DFT results

compound, space group, case, method, remark, result
otherwise H-covered Si(110), -, "reaction SiH3* → SiH* + H2(g) (elimination from an adsorbed fragment; the group's H leaves with one of its own H atoms) at two bonded surface atoms (Ge-SiH3 and Ge-H), 1.25 nm² cell", transition-state theory on HSE06-D3(BJ)//r2SCAN+rVV10, not checked against measurements, "log₁₀ of the first-order rate constant for barrier crossing at 400 °C, in s⁻¹ -2.1; log₁₀ of the first-order rate constant for barrier crossing at 600 °C, in s⁻¹ 1.5; log₁₀ of the first-order rate constant for barrier crossing at 800 °C, in s⁻¹ 3.7; log₁₀ of the first-order rate constant for barrier crossing at 1000 °C, in s⁻¹ 5.3"
amorphous TiO2 with 4.1 OH/nm², -, "tetrakis(dimethylamido)molybdenum adsorbed, lateral cell area: 1.46 nm²", rev-vdW-DF2//r2SCAN+rVV10, not checked against measurements; an electron probably moves on adsorption; one patch of a glass that a learned potential made, ΔE_ads for the molecularly adsorbed state (negative = stable) -1.96 eV
Cp adsorbed on Si-terminated TaSi2(10-12), -, -, r2SCAN+rVV10//rev-vdW-DF2, the same calculation in rev-vdW-DF2 missed its lab check, "E_f (vs. CH4(g), H2(g)) 5.80 eV"
bare Cu(111), -, "reaction [C5H7O2]* + Zr(NMe2)4 → NMe2* + [C5H7O2]Zr(NMe2)3* (Zr(NMe2)4 = tetrakis(dimethylamido)zirconium) at a full inhibitor layer of acetylacetone (enol) (bound by Hacac → C5H7O2* + ½ H2; 2.7 per nm²), less one molecule per cell,, 1.48 nm² cell, gas at 10 Pa", transition-state theory on r2SCAN+rVV10, "not checked against measurements; from a constrained structure, not a true saddle; with estimated vibrations", "log10(r_fwd / s⁻¹) per site at 250 °C, reverse reaction neglected 4.1"
theta-Al2O3, -, "F_O–H_i complex, lowest-energy structure taken separately for each charge", r²SCAN, not checked against measurements, "Ω_rel at q = 0 5.9 Å3; formation energy sensitivity to equibiaxial tensile strain in the (001) plane for the defect with charge 0, ∂E_form/∂ε -61 meV/%; ∂E_form/∂ε for [100] uniaxial loading with free lateral relaxation, tensile strain positive, charge 0 -43 meV/%"
Cu2O(100) with 5.6 bridging OH per nm² (a model of copper's native oxide), -, "reaction [C4H9S]* + MoCl5 → Cl* + [C4H9S]MoCl4 at a full inhibitor layer of butanethiol (bound by BuSH + OH* → C4H9S* + H2O; 5.6 per nm²), less one molecule per cell,, 1.43 nm² cell", HSE06-D3(BJ)//r2SCAN+rVV10, "not checked against measurements; from a constrained structure, not a true saddle; the products lie above the transition state", transition-state energy referenced to the reactants at infinite separation -0.27 eV
NiAl, #221, "vacancy-mediated migration of gallium, on the Ni sublattice, in a pair with one Ni vacancy", optB86b-vdW on r2SCAN geometries, not checked against measurements, "vacancy–solute binding energy, positive for attraction 0.09 eV"
rock salt Al0.75Sc0.25N with Y on 16.7% of the cation sites, -, "stress-free, one quasi-random Al28Sc12Y8N48 cell", r2SCAN+rVV10, -, crystal volume per cation-sublattice site 20.50 Å3
bilayer of GaSe-type Ga2SSe (Se-Ga-Ga-S from the bottom) on H-MoTe2 in AbA BccB stacking, -, "stacking listed bottom to top, anions in uppercase, layers strained to a common in-plane lattice constant", rev-vdW-DF2, not checked against measurements, E_VBM − E_vac (top side) -5.447 eV; conduction band edge with respect to the vacuum level above the slab -4.470 eV
"methyl-terminated amorphous SiO2 with residual OH (2.8 Si-CH3 and 1.4 OH per nm²), a model of SiOCH", -, "tricarbonyl(1,3-cyclohexadiene)ruthenium adsorbed, lateral cell area: 1.45 nm²", transition-state theory on rev-vdW-DF2//r2SCAN+rVV10, not checked against measurements; one patch of a glass that a learned potential made; the slab may have a lower form, decadic logarithm of the molecular desorption rate constant in s⁻¹ at 150 °C 12.5
F on O's site in amorphous InGaZnO4, -, "at an O site originally bonded to Ga at 1.89 Å, Zn at 1.95 Å, In at 2.12 Å", HISS, a learned potential made the glass; not checked against measurements; one site in one model, "V_O filling energy per ½F2 (charge 0 vacant, +1 occupied, ε_F at the CBM, negative if energy is released) -5.09 eV; V_O filling energy per ½F2 (charge +2 vacant, +1 occupied, ε_F at the CBM, negative if energy is released) -5.71 eV"
the reaction CHCHCHC* → CHCHC* + CH* on Rh(111), -, -, RPBE//rev-vdW-DF2, not checked against measurements, ΔE of reaction with adsorbates at infinite separation -0.01 eV
HfZrO4, #7, "Si_Hf–V_O complex, polar orthorhombic phase, Hf and Zr in alternate (001) planes, charge -2, on the O site with 2 Hf at 2.04 to 2.13 Å and 1 Zr at 2.17 Å, atom: O with 1 Si at 1.74 Å, 1 Hf at 2.08 Å and 1 Zr at 2.37 Å, 1.7 Å from the defect", PBEsol ΔSCF on r2SCAN geometries, such values missed their lab check, oxygen 1s core-electron binding energy minus its value at the same site in the defect-free lattice 0.30 eV; O 1s BE shift referenced to the mean over O sites in the pristine host 0.07 eV
zircon-type HfSiO4, -, "V_O–H_i complex, charge 0, spin 1/2, about Cs symmetry, nucleus: Hf with 7 O at 2.12 to 2.25 Å, with the most spin", HSE06, this charge is never the stable one, site spin magnetisation (Voronoi-cell integration) 0.305 electrons; s contribution to the site's PAW-sphere spin magnetisation 0.004 electrons; spin-up minus spin-down p occupation in the atom's PAW sphere 0.006 electrons; integrated d spin density inside the atomic PAW sphere 0.266 electrons
the reaction Mo(NH)F6* → Mo(NH)F5* + F* on Mo/N-terminated β-Mo2N(001), -, -, optB88-vdW//rev-vdW-DF2, this method puts whole depositions too far uphill, ΔE of reaction with adsorbates at infinite separation -1.34 eV
the gas-phase ion-pair formation e⁻ + TiCp → Ti⁺ + Cp⁻ + e⁻, -, -, CCSD(T)//ωB97X-D3(BJ), not checked against measurements; a ground state's spin is unsure, 0 K thermochemical limit for the reaction 8.87 eV
cubic diamond (C), -, Na_i center, DD-RSH-CAM, the carriers may be the host's own; a lower state may be missing; this method missed its lab check, charge-state transition level (+1/0) referenced to the VBM 4.09 eV; charge-state transition level (+1/0) under the CBM 1.47 eV
"Br-substituted 2H-MoS2 (P63/mmc, 6.25% of the S sublattice, 2.3×10²¹ dopants/cm³)", -, "layered bulk crystal, periodic neutral dopants, pristine r2SCAN+rVV10 cell, no SOC", HSE06 on r2SCAN+rVV10 geometries, not checked against measurements; one dopant per cell can't show mixed charge states, number of conduction electrons per impurity atom 1
single gas-phase pair of neutral Fe and Te atoms, -, "lowest-lying state found, measured from the free-atom dissociation limit", scalar-relativistic PBE0, not checked against measurements, interaction energy at a separation of 1.3 Å 42.85 eV; interaction energy at a separation of 1.4 Å 27.53 eV; interaction energy at a separation of 1.5 Å 16.93 eV; interaction energy at a separation of 1.6 Å 9.777 eV; interaction energy at a separation of 1.8 Å 2.007 eV; interaction energy at a separation of 2 Å -1.170 eV
dissociation of adsorbed SiBrI3 into SiI3* and Br* on Si-terminated NbSi2(10-12), -, -, harmonic transition-state theory on RPBE//rev-vdW-DF2, "the path may rise further; it probably has a faster way to split; only an estimate, as no saddle converged; further bonds break past the saddle", "lg(k_rev/s⁻¹) at 300 °C, site-normalised, unit coverages 0.6; log10 of the reactive sticking coefficient at 300 °C -9.1"
gas-phase DEA pathway from B(SiH3)2 to the fragment anion SiH3⁻ and its neutral counterpart B(SiH3), -, -, PBE0-D3(BJ)//ωB97X-D3(BJ), not checked against measurements; a structure keeps a stray imaginary mode, 0 K thermochemical limit for the reaction 2.22 eV
Al substituting on the Cu site at the (211) twin interface in the θ phase CuAl2, -, 0.74 nm² per antisite atom, r²SCAN, not checked against measurements, "lowest segregation energy, referenced to a substitutional site in bulk CuAl2 (negative values favour segregation) -0.39 eV"
clean (110) surface of tungsten, -, "C atom (bonded to 3 H and C, and to W of the surface; one of 2 alike) of intact adsorbed acetylacetone (enol), surface coverage 0.88 nm⁻²", r2SCAN on r2SCAN+rVV10 geometries, -, "Q_Bader of C (ground state) -0.03 e; final-state Bader charge of C, including the core-hole charge -1.11 e; Bader electrons gained by the adsorbate upon core-hole creation (overestimates the charge transfer) 0.62; peak-to-peak variation of the initial-state carbon 1s shift among like atoms 0.24 eV"
amorphous In-Ga-Zn oxide (In:Ga:Zn = 4:1:1), -, "O atom (bonded to 3 In and 1 Ga at 2.09 to 2.30 Å), defect-free, quenched sample 1", HSE06 on r2SCAN geometries, "such values missed their lab check; a learned potential made the glass; the sign means little, as η is near 1", C_Q (e²qQ/h) of ¹⁷O 3.69 MHz
bare ruthenium(0001), -, "reaction SiH2(NEt2)2 → SiH(NEt2)2* + H* (SiH2(NEt2)2 = bis(diethylamino)silane) at a full inhibitor layer of (dimethylamino)trimethylsilane (bound by SiMe3(NMe2) → SiC5H14N* + ½ H2; 1.9 per nm²), lateral cell area: 1.57 nm²", optB88-vdW//r2SCAN+rVV10, "not checked against measurements; the inhibitors move aside, over an unknown barrier; the top may be a constrained point on the way into the layer", transition-state energy referenced to the reactants at infinite separation -0.30 eV
a-InGaZnO (In:Ga:Zn = 1:1:2), -, "Zn atom (bonded to 3 O and 1 H; to 4 O without the defect; 1.72 Å from the defect) at an O vacancy holding one H (charge +1; as H on metal; the missing O was bonded to 1 In, 1 Ga and 2 Zn; nearest metals Zn at 1.9 Å, Zn at 1.9 Å, In at 2.3 Å, Ga at 2.9 Å and Ga at 3.6 Å)", HSE06 on r2SCAN geometries, such values missed their lab check; a learned potential made the glass, ⁶⁷Zn quadrupole coupling constant (C_Q) -9.5 MHz
non-polar orthorhombic (Pbcn) ZrO2 with In on 6.25% of the cation sites and Ta on 6.25% of the cation sites, -, "stress-free, one quasi-random Zr28In2Ta2O64 cell", r²SCAN, not checked against measurements, E − E_Pca2_1 46.3 meV per formula unit
gaseous GeMe3(NSi2H6), -, name: (disilylamino)trimethylgermane, ωB97X-D3(BJ), -, ZPVE 4.586 eV
a-Ga-Zn-O (cation ratio Ga:Zn = 1:1), -, "Ga atom (bonded to 4 O; 2.27 Å from the defect) at interstitial H (charge -1; as a hydroxyl; nearest metals Zn at 2.3 Å, Ga at 2.3 Å, Ga at 2.5 Å, Ga at 3.2 Å and Zn at 3.3 Å)", r²SCAN, "not checked against measurements; a learned potential made the glass; it may ionize in a larger cell; metals trap two of the electrons, and in HSE06 such forms are almost never as stable as charge +1; includes a lasting rearrangement of the glass; without the cell's charged background, about 0.2 eV higher per unit of positive charge; with the core hole its sign may differ", "initial-state Ga 1s core-level shift (CLS) from the mean Ga binding energy in the defect-free film -0.17 eV; ΔE_B(Ga 1s, initial state) with respect to the same site in the defect-free cell -0.19 eV"
"one Ir atom on free-standing monolayer 1H-MoS2 with two S vacancies, one in each face and as close as they can be, at 2% biaxial tension", -, -, HSE06+rVV10 on r2SCAN+rVV10 geometries, not checked against measurements; leaving the opening costs more, through-plane migration barrier across the sheet from the landing site 0.59 eV
BaZnSn, #194, at the r2SCAN equilibrium geometry, LAK + Boltzmann transport with a constant mean free path, the same calculation in r2SCAN missed its lab check; the mean Hall coefficient's sign depends on the scattering that is assumed; so anisotropic that a polycrystal's value can lie far from the mean, "ordinary R_H at 295 K (H ∥ a, low-field limit, negative if electron-like) -43.2 ×10⁻¹⁰ m³/C; ordinary Hall coefficient R_0 in the low-field limit (T = 295 K, H ∥ c, negative for electrons) 17.2 ×10⁻¹⁰ m³/C; low-field ordinary Hall constant at 295 K, averaged over field directions (positive if hole-like) -23.0 ×10⁻¹⁰ m³/C"
amorphous In-Ga-Zn oxide (In:Ga:Zn = 2:1:2), -, "O atom (bonded to 2 In and 1 Zn; 3.86 Å from the defect) at interstitial H (charge -1; as a hydroxyl; nearest metals Zn at 2.3 Å, Ga at 2.5 Å, Ga at 2.5 Å, Zn at 2.6 Å and Zn at 2.8 Å)", HSE06 on r2SCAN geometries, "such values missed their lab check; a learned potential made the glass; metals trap two of the electrons, and in HSE06 such forms are almost never as stable as charge +1", C_Q (e²qQ/h) of ¹⁷O 5.01 MHz